Simulation summary

Within r²SCAN, an O atom (bonded to 1 Ga and 2 Zn; 2.78 Å from the defect) at interstitial H (charge -1; as H on metal; nearest metals Zn at 1.6 Å, Zn at 1.8 Å, Ga at 2.8 Å, Zn at 2.9 Å and Zn at 2.9 Å) in amorphous Ga-Zn-O with Ga:Zn = 1:1 (remark: not checked against measurements; a learned potential made the glass; usually not the lowest form at this charge; without the cell's charged background, about 0.2 eV higher per unit of positive charge; with the core hole its sign may differ) is found to have an O 1s binding energy shift without final-state effects, relative to the O average in the defect-free film of -0.36 eV and a ΔE<sub>B</sub>(O 1s, initial state) with respect to the same site in the defect-free cell of -0.28 eV.

Within r²SCAN, an O atom (bonded to 2 In and 2 Zn; to 3 In and 1 Zn without the defect; 3.22 Å from the defect) at interstitial H (charge -1; as a hydroxyl; nearest metals Zn at 2.5 Å, In at 2.6 Å, In at 2.6 Å, Zn at 2.7 Å and In at 2.9 Å) in amorphous In-Zn-O with In:Zn = 2:1 (remark: not checked against measurements; a learned potential made the glass; it may ionize in a larger cell; metals trap two of the electrons, and in HSE06 such forms are almost never as stable as charge +1; includes a lasting rearrangement of the glass; without the cell's charged background, about 0.2 eV higher per unit of positive charge; with the core hole its sign may differ) is found to have an O 1s binding energy shift without final-state effects, relative to the O average in the defect-free film of 0.18 eV and a ΔE<sub>B</sub>(O 1s, initial state) with respect to the same site in the defect-free cell of 0.17 eV.

An O atom (bonded to 2 Ga and 1 Zn; 2.98 Å from the defect) at interstitial H (charge +1; as a hydroxyl; nearest metals In at 2.7 Å, In at 2.8 Å, Zn at 2.8 Å, Zn at 2.8 Å and Ga at 3.1 Å) in amorphous indium gallium zinc oxide with an atomic ratio of In:Ga:Zn = 2:1:3 was studied in r²SCAN (remark: not checked against measurements; a learned potential made the glass; includes a lasting rearrangement of the glass; without the cell's charged background, about 0.2 eV higher per unit of positive charge; with the core hole its sign may differ), where its O 1s binding energy shift without final-state effects, relative to the O average in the defect-free film equals 0.31 eV and its ΔE<sub>B</sub>(O 1s, initial state) with respect to the same site in the defect-free cell equals 0.08 eV.

Within r²SCAN, an O atom (bonded to 2 In and 2 Zn; 3.01 Å from the defect) at interstitial H (charge -1; as a hydroxyl; nearest metals Zn at 2.5 Å, Zn at 2.6 Å, Zn at 2.6 Å, Zn at 2.6 Å and In at 2.7 Å) in amorphous In-Ga-Zn oxide (In:Ga:Zn = 1:1:2) (remark: not checked against measurements; a learned potential made the glass; it may ionize in a larger cell; metals trap two of the electrons, and in HSE06 such forms are almost never as stable as charge +1; includes a lasting rearrangement of the glass; without the cell's charged background, about 0.2 eV higher per unit of positive charge; with the core hole its sign may differ) is found to have an O 1s binding energy shift without final-state effects, relative to the O average in the defect-free film of -0.10 eV and a ΔE<sub>B</sub>(O 1s, initial state) with respect to the same site in the defect-free cell of -0.14 eV.

Within r²SCAN, an O atom (bonded to 2 In and 1 Zn; 2.82 Å from the defect) at an O vacancy (charge 0; the missing O was bonded to 1 In, 1 Ga and 1 Zn; nearest metals Zn at 1.5 Å, Ga at 1.7 Å, In at 2.5 Å, In at 3.1 Å and Ga at 3.4 Å) in amorphous indium gallium zinc oxide with an atomic ratio of In:Ga:Zn = 3:2:1 (remark: not checked against measurements; a learned potential made the glass; with the core hole its sign may differ) is found to have an O 1s binding energy shift without final-state effects, relative to the O average in the defect-free film of -0.10 eV and a ΔE<sub>B</sub>(O 1s, initial state) with respect to the same site in the defect-free cell of 0.09 eV.

An O atom (bonded to 2 In and 2 Zn; 2.90 Å from the defect) at interstitial H (charge +1; as a hydroxyl; nearest metals Zn at 2.5 Å, Zn at 2.5 Å, Zn at 2.5 Å, In at 2.7 Å and In at 2.8 Å) in amorphous In-Zn oxide (In:Zn = 1:1) was studied in r²SCAN (remark: not checked against measurements; a learned potential made the glass; includes a lasting rearrangement of the glass; without the cell's charged background, about 0.2 eV higher per unit of positive charge; with the core hole its sign may differ), where its O 1s binding energy shift without final-state effects, relative to the O average in the defect-free film equals 0.46 eV and its ΔE<sub>B</sub>(O 1s, initial state) with respect to the same site in the defect-free cell equals 0.27 eV.

Within r²SCAN, an O atom (bonded to 3 Zn; 3.39 Å from the defect) at an O vacancy holding one H (charge +1; as H on metal; the missing O was bonded to 2 Ga and 1 Zn; nearest metals Ga at 1.8 Å, Ga at 1.8 Å, Zn at 2.6 Å, Zn at 3.2 Å and Ga at 3.4 Å) in amorphous indium gallium zinc oxide with an atomic ratio of In:Ga:Zn = 1:3:6 (remark: not checked against measurements; a learned potential made the glass; without the cell's charged background, about 0.2 eV higher per unit of positive charge; with the core hole its sign may differ) is found to have an O 1s binding energy shift without final-state effects, relative to the O average in the defect-free film of -0.69 eV and a ΔE<sub>B</sub>(O 1s, initial state) with respect to the same site in the defect-free cell of -0.04 eV.

Within r²SCAN, an O atom (bonded to 3 In and 1 Ga; 3.22 Å from the defect) at interstitial H (charge -1; as a hydroxyl; nearest metals Ga at 2.3 Å, In at 2.4 Å, Ga at 2.6 Å, In at 2.6 Å and In at 3.4 Å) in amorphous In-Ga oxide (In:Ga = 3:1) (remark: not checked against measurements; a learned potential made the glass; it may ionize in a larger cell; metals trap two of the electrons, and in HSE06 such forms are almost never as stable as charge +1; without the cell's charged background, about 0.2 eV higher per unit of positive charge; with the core hole its sign may differ) is found to have an O 1s binding energy shift without final-state effects, relative to the O average in the defect-free film of 0.60 eV and a ΔE<sub>B</sub>(O 1s, initial state) with respect to the same site in the defect-free cell of 0.57 eV.

An O atom (bonded to 4 Zn; 3.15 Å from the defect) at interstitial H (charge +1; as a hydroxyl; nearest metals Zn at 2.3 Å, Zn at 2.5 Å, Zn at 2.5 Å, Zn at 2.6 Å and Zn at 2.7 Å) in amorphous Ga-Zn-O with Ga:Zn = 1:5 was studied in r²SCAN (remark: not checked against measurements; a learned potential made the glass; without the cell's charged background, about 0.2 eV higher per unit of positive charge; with the core hole its sign may differ), where its O 1s binding energy shift without final-state effects, relative to the O average in the defect-free film equals 0.01 eV and its ΔE<sub>B</sub>(O 1s, initial state) with respect to the same site in the defect-free cell equals 0.12 eV.

Within r²SCAN, an O atom (bonded to 3 Zn; 2.63 Å from the defect) at an O vacancy (charge 0; the missing O was bonded to 3 Zn; nearest metals Zn at 1.5 Å, Zn at 1.7 Å, Zn at 1.7 Å, Zn at 2.9 Å and Zn at 3.2 Å) in amorphous In-Zn oxide (In:Zn = 1:2) (remark: not checked against measurements; a learned potential made the glass; with the core hole its sign may differ) is found to have an O 1s binding energy shift without final-state effects, relative to the O average in the defect-free film of -0.28 eV and a ΔE<sub>B</sub>(O 1s, initial state) with respect to the same site in the defect-free cell of 0.12 eV.

Within r²SCAN, an O atom (bonded to 3 In; 3.08 Å from the defect) at an O vacancy holding two H (charge 0; as two H on metals; the missing O was bonded to 2 In and 1 Ga; nearest metals Ga at 1.7 Å, In at 2.2 Å, In at 2.2 Å, In at 3.6 Å and Ga at 3.7 Å) in amorphous In-Ga-O with In:Ga = 1:1 (remark: not checked against measurements; a learned potential made the glass; with the core hole its sign may differ) is found to have an O 1s binding energy shift without final-state effects, relative to the O average in the defect-free film of -0.26 eV and a ΔE<sub>B</sub>(O 1s, initial state) with respect to the same site in the defect-free cell of 0.04 eV.

An O atom (bonded to 3 In and 1 Ga; 3.84 Å from the defect) at interstitial H (charge -1; as a hydroxyl; nearest metals Ga at 2.4 Å, In at 2.7 Å, Ga at 2.8 Å, Ga at 3.1 Å and Ga at 3.2 Å) in amorphous In-Ga-O with In:Ga = 1:2 was studied in r²SCAN (remark: not checked against measurements; a learned potential made the glass; metals trap two of the electrons, and in HSE06 such forms are almost never as stable as charge +1; includes a lasting rearrangement of the glass; without the cell's charged background, about 0.2 eV higher per unit of positive charge; with the core hole its sign may differ), where its O 1s binding energy shift without final-state effects, relative to the O average in the defect-free film equals -0.43 eV and its ΔE<sub>B</sub>(O 1s, initial state) with respect to the same site in the defect-free cell equals -0.17 eV.

An O atom (bonded to 1 In and 3 Zn; 3.56 Å from the defect) at interstitial H (charge -1; as a hydroxyl; nearest metals Zn at 2.3 Å, Zn at 2.4 Å, Zn at 2.5 Å, In at 2.9 Å and Zn at 2.9 Å) in amorphous In-Ga-Zn oxide (In:Ga:Zn = 5:1:6) was studied in r²SCAN (remark: not checked against measurements; a learned potential made the glass; it may ionize in a larger cell; metals trap two of the electrons, and in HSE06 such forms are almost never as stable as charge +1; includes a lasting rearrangement of the glass; without the cell's charged background, about 0.2 eV higher per unit of positive charge; with the core hole its sign may differ), where its O 1s binding energy shift without final-state effects, relative to the O average in the defect-free film equals 0.10 eV and its ΔE<sub>B</sub>(O 1s, initial state) with respect to the same site in the defect-free cell equals -0.43 eV.

An O atom (bonded to 2 In and 1 Ga; to 1 In, 1 Ga and 1 Zn without the defect; 2.50 Å from the defect) at an O vacancy holding two H (charge 0; as two H on metals; the missing O was bonded to 4 In; nearest metals In at 2.1 Å, In at 2.2 Å, In at 2.4 Å, In at 2.6 Å and In at 3.8 Å) in amorphous indium gallium zinc oxide with an atomic ratio of In:Ga:Zn = 3:1:1 was studied in r²SCAN (remark: not checked against measurements; a learned potential made the glass; the structure isn't a minimum in HSE06; with the core hole its sign may differ), where its O 1s binding energy shift without final-state effects, relative to the O average in the defect-free film equals -0.01 eV and its ΔE<sub>B</sub>(O 1s, initial state) with respect to the same site in the defect-free cell equals 0.26 eV.

Within r²SCAN, an O atom (bonded to 1 Ga and 2 Zn; 1.59 Å from the defect) at interstitial H (charge -1; as a hydroxyl; nearest metals Zn at 2.3 Å, Zn at 2.5 Å, Zn at 2.5 Å, Zn at 2.6 Å and Ga at 2.9 Å) in amorphous indium gallium zinc oxide with an atomic ratio of In:Ga:Zn = 1:1:4 (remark: not checked against measurements; a learned potential made the glass; it may ionize in a larger cell; metals trap two of the electrons, and in HSE06 such forms are almost never as stable as charge +1; includes a lasting rearrangement of the glass; without the cell's charged background, about 0.2 eV higher per unit of positive charge; with the core hole its sign may differ) is found to have an O 1s binding energy shift without final-state effects, relative to the O average in the defect-free film of -0.02 eV and a ΔE<sub>B</sub>(O 1s, initial state) with respect to the same site in the defect-free cell of 0.13 eV.

Within r²SCAN, an O atom (bonded to 2 Ga and 1 Zn; 3.16 Å from the defect) at interstitial H (charge +1; as a hydroxyl; nearest metals Zn at 2.5 Å, In at 2.7 Å, Zn at 2.7 Å, In at 2.8 Å and Ga at 3.1 Å) in amorphous indium gallium zinc oxide with an atomic ratio of In:Ga:Zn = 2:3:1 (remark: not checked against measurements; a learned potential made the glass; includes a lasting rearrangement of the glass; without the cell's charged background, about 0.2 eV higher per unit of positive charge; with the core hole its sign may differ) is found to have an O 1s binding energy shift without final-state effects, relative to the O average in the defect-free film of 0.02 eV and a ΔE<sub>B</sub>(O 1s, initial state) with respect to the same site in the defect-free cell of 0.01 eV.

Within r²SCAN, an O atom (bonded to 3 Ga; 3.24 Å from the defect) at interstitial H (charge -1; as a hydroxyl; nearest metals Ga at 2.3 Å, Ga at 2.5 Å, Ga at 2.6 Å, Zn at 2.7 Å and Ga at 2.9 Å) in amorphous Ga-Zn-O with Ga:Zn = 5:1 (remark: not checked against measurements; a learned potential made the glass; metals trap two of the electrons; without the cell's charged background, about 0.2 eV higher per unit of positive charge; with the core hole its sign may differ) is found to have an O 1s binding energy shift without final-state effects, relative to the O average in the defect-free film of -0.12 eV and a ΔE<sub>B</sub>(O 1s, initial state) with respect to the same site in the defect-free cell of 0.09 eV.

An O atom (bonded to 2 In and 2 Ga; 3.54 Å from the defect) at an O vacancy holding one H (charge -1; as H on metal; the missing O was bonded to 4 In; nearest metals In at 1.8 Å, In at 2.1 Å, In at 2.5 Å, In at 2.5 Å and Ga at 3.4 Å) in amorphous indium gallium zinc oxide with an atomic ratio of In:Ga:Zn = 4:1:1 was studied in r²SCAN (remark: not checked against measurements; a learned potential made the glass; it may ionize in a larger cell; metals trap two of the electrons, and in HSE06 such forms are almost never as stable as charge +1; without the cell's charged background, about 0.2 eV higher per unit of positive charge; with the core hole its sign may differ), where its O 1s binding energy shift without final-state effects, relative to the O average in the defect-free film equals 0.52 eV and its ΔE<sub>B</sub>(O 1s, initial state) with respect to the same site in the defect-free cell equals -0.04 eV.

An O atom (bonded to 1 Ga and 3 Zn; 3.52 Å from the defect) at an O vacancy with one H 3.7 Å away (charge -1; as H on metal; the missing O was bonded to 1 In and 2 Zn; the metals nearest to the vacant site are In at 1.7 Å, Zn at 1.8 Å, Zn at 1.9 Å, Zn at 2.5 Å and Zn at 3.2 Å) in low-density a-InGaZnO<sub>4</sub> model with ρ = 5.24 g·cm⁻³ was studied in r²SCAN (remark: not checked against measurements; a learned potential made the glass; metals trap two of the electrons, and in HSE06 such forms are almost never as stable as charge +1; without the cell's charged background, about 0.2 eV higher per unit of positive charge; with the core hole its sign may differ), where its O 1s binding energy shift without final-state effects, relative to the O average in the defect-free film equals -0.18 eV and its ΔE<sub>B</sub>(O 1s, initial state) with respect to the same site in the defect-free cell equals -0.10 eV.

Within r²SCAN, an O atom (bonded to 4 In; 3.96 Å from the defect) at interstitial H (charge -1; as a hydroxyl; nearest metals In at 2.6 Å, In at 2.7 Å, In at 2.8 Å, In at 2.8 Å and In at 2.9 Å) in amorphous In2O3 (remark: not checked against measurements; a learned potential made the glass; metals trap two of the electrons, and in HSE06 such forms are almost never as stable as charge +1; includes a lasting rearrangement of the glass; without the cell's charged background, about 0.2 eV higher per unit of positive charge; with the core hole its sign may differ) is found to have an O 1s binding energy shift without final-state effects, relative to the O average in the defect-free film of -0.43 eV and a ΔE<sub>B</sub>(O 1s, initial state) with respect to the same site in the defect-free cell of -0.18 eV.

An O atom (bonded to 3 Ga; 3.94 Å from the defect) at interstitial H (charge +1; as a hydroxyl; nearest metals Ga at 2.5 Å, Ga at 2.6 Å, Ga at 2.6 Å, Ga at 3.1 Å and Ga at 3.2 Å) in amorphous indium gallium zinc oxide with an atomic ratio of In:Ga:Zn = 1:4:1 was studied in r²SCAN (remark: not checked against measurements; a learned potential made the glass; without the cell's charged background, about 0.2 eV higher per unit of positive charge; with the core hole its sign may differ), where its O 1s binding energy shift without final-state effects, relative to the O average in the defect-free film equals 0.67 eV and its ΔE<sub>B</sub>(O 1s, initial state) with respect to the same site in the defect-free cell equals 0.11 eV.

An O atom (bonded to 3 Ga; to 2 Ga without the defect; 2.72 Å from the defect) at an O vacancy with one H 3.0 Å away (charge -1; as H on metal; the missing O was bonded to 3 Ga; the metals nearest to the vacant site are Ga at 1.5 Å, Ga at 1.8 Å, Ga at 2.3 Å, Ga at 3.2 Å and Ga at 3.5 Å) in amorphous Ga<sub>2</sub>O<sub>3</sub> was studied in r²SCAN (remark: not checked against measurements; a learned potential made the glass; metals trap two of the electrons; without the cell's charged background, about 0.2 eV higher per unit of positive charge; with the core hole its sign may differ), where its O 1s binding energy shift without final-state effects, relative to the O average in the defect-free film equals -0.87 eV and its ΔE<sub>B</sub>(O 1s, initial state) with respect to the same site in the defect-free cell equals 0.22 eV.

Within r²SCAN, an O atom (bonded to 2 Ga and 1 Zn; 3.09 Å from the defect) at an O vacancy holding two H (charge +2; as one H on metal and a hydroxyl; the missing O was bonded to 2 Ga and 1 Zn; nearest metals Ga at 1.7 Å, Zn at 2.0 Å, Ga at 2.5 Å, Zn at 2.9 Å and Ga at 3.1 Å) in amorphous Ga-Zn oxide (Ga:Zn = 2:1) (remark: not checked against measurements; a learned potential made the glass; includes a lasting rearrangement of the glass; without the cell's charged background, about 0.2 eV higher per unit of positive charge; with the core hole its sign may differ) is found to have an O 1s binding energy shift without final-state effects, relative to the O average in the defect-free film of 0.48 eV and a ΔE<sub>B</sub>(O 1s, initial state) with respect to the same site in the defect-free cell of 0.54 eV.

An O atom (bonded to 3 Ga; 3.16 Å from the defect) at an O vacancy holding one H (charge +1; as H on metal; the missing O was bonded to 3 Ga; nearest metals Ga at 2.0 Å, Ga at 2.1 Å, Ga at 2.2 Å, In at 3.5 Å and In at 3.7 Å) in amorphous In-Ga-O with In:Ga = 1:5 was studied in r²SCAN (remark: not checked against measurements; a learned potential made the glass; without the cell's charged background, about 0.2 eV higher per unit of positive charge; with the core hole its sign may differ), where its O 1s binding energy shift without final-state effects, relative to the O average in the defect-free film equals 0.27 eV and its ΔE<sub>B</sub>(O 1s, initial state) with respect to the same site in the defect-free cell equals 0.22 eV.